At the r²SCAN+D3(BJ) level, TeAsCl (space group P3m1) shows a volume per atom of 27 A^3/atom.
According to hybrid DFT (HSE06), the (110) surface of CaScHf2N4 (space group Imma) (t_film = 9.1 Å) has a computed bandgap of 0.0 eV.